Crystal; Space group; Case; measured; Functional; Remark; Result
MgZrN₂; I4₁/amd; -; -; HSE06 hybrid DFT; -; calculated E_g (direct) 1.60 eV
Hf₃Zr₃IrAl₂; P6̄2m; -; -; PBEsol, at 300 K with vibrations; -; mean atomic volume at room temperature from the PBEsol functional with lattice vibrations 20.11 Å3/atom
NaRuAlH6; F-43m; -; -; r2SCAN meta-GGA; -; "crystal density 3.79 g/cm^3; cohesion energy 2.93 eV/atom"
K₂SnH₂S₃; P1; -; -; r²SCAN+rVV10; -; "crystal density 2.59 g/cm^3; cohesion energy 3.18 eV/atom"
Pb₂ZnO₂I₂; C2/m; -; -; r²SCAN+rVV10; -; "wavenumber of the lowest optical phonon at the Γ point 52 cm^-1; frequency of the highest optical mode at the Γ point (LO–TO splitting included) 579 cm^-1; minimum eigenvalue of the static dielectric tensor 11.63"
Zr₂B₂Se; P6₃/mmc; -; -; r²SCAN+rVV10; -; calculated bandgap 0.0 eV
BaPb₂F₆; I4/mmm; -; -; r2SCAN meta-GGA; -; static k value 30
In2TeSe2; P3m1; -; -; r2SCAN meta-GGA; -; calculated bandgap 1.3 eV
TiO₂ (titanium dioxide); C2/m; -; TiO2 (rutile, P42/mnm): highest zone-centre phonon = 826 cm⁻¹ (B2g, highest Raman-active mode); DFT (PBEsol); without LO-TO splitting; highest optical phonon frequency at Γ 793 cm^-1
La₂TeF₄; R3̄m; temperature: 300; -; Boltzmann equation in PET-MAD, on a structure that the potential relaxed and DFT didn't; -; "wave-like tunneling fraction of κ_L at room temperature from the Boltzmann transport equation with a machine learning potential 10 %; relative contribution of four-phonon processes to the scattering of heat-carrying modes at room temperature, from the Boltzmann transport equation with a machine-learned potential 8 %"
Li2MoO4; Pmn21; -; -; DD-r²SCANH with spin-orbit coupling; -; offset of the lowest direct gap above the band gap computed with DD-r²SCANH 0.02 eV
NaPaO3; R3c; -; -; r²SCAN+rVV10; -; formation energy -3.3 eV/atom
PbGeF6; R-3m; -; -; r²SCAN+rVV10; -; volume per atom 13 Å3/atom
Zn₃Te₂I₂; P4̄m2; -; -; r²SCAN+rVV10, averaged at 300 K; -; ⟨m_h*⟩ 0.77 m_0
HfN (hafnium nitride); P6₃/mmc; -; "HfN (Fm-3m): density = 14 g/cm³ (theoretical density); HfN (NaCl type, Fm-3m): cohesive energy = 7.99 eV per atom"; r2SCAN meta-GGA; -; "crystal density 13.75 g/cm^3; decomposition energy ΔE_d (compound minus competing phases) -61 meV atom⁻¹; cohesion energy 7.49 eV/atom; D(E_F) 0.10 per eV per atom"
BaP₃; C2/m; -; -; HSE06 hybrid DFT; -; calculated E_g (direct) 1.29 eV
CsRbLi₆S₄; Cm; gap: G0W0; -; the Bethe-Salpeter equation (on r²SCAN's bands); -; "Bethe-Salpeter binding energy E_b of the first singlet exciton 0.561 eV; splitting between the lowest singlet and the first non-dark singlet 0.000 meV; energy of the lowest singlet exciton relative to the lowest triplet 106.1 meV"
KHCO₃ (potassium bicarbonate); P1; -; -; r2SCAN meta-GGA; -; bulk elastic modulus 24 GPa
Na₃PO₄ (trisodium phosphate); Pnma; -; -; r2SCAN meta-GGA; -; magnetic moment 0.0 μB per atom
H-phase Ti₂CS; -; -; -; isotropic Eliashberg theory in PBEsol; -; isotropic Eliashberg T_c 0.0 K
Rb₂BiCl₃F₂; P2₁/m; -; -; r²SCAN+rVV10; -; formation energy -2.2 eV/atom
Cu₆P₂S; Immm; -; -; DFT (PBEsol); -; "PBEsol orientation-averaged coefficient of linear thermal expansion α at room temperature in the full quasiharmonic approximation 22.8 ppm/K; proportion of the expansion from γ > 0 modes offset by γ < 0 modes at room temperature in PBEsol 0.0 %"
TlSr2NbO6; R-3; -; -; HSE06 hybrid DFT; -; "calculated E_g (direct) 4.12 eV; crystal density 6.78 g/cm^3; decomposition energy ΔE_d (compound minus competing phases) 12 meV atom⁻¹"
Cd₂IBr₃; Pmn2₁; -; -; HSE06+D3; -; formation energy -0.9 eV/atom